First-principles data

Formula, Symmetry, Method, Volume per atom [Å³/atom]
tetragonal Zn5Cu4Pd, P4/mmm, DFT-r2SCAN, 12.7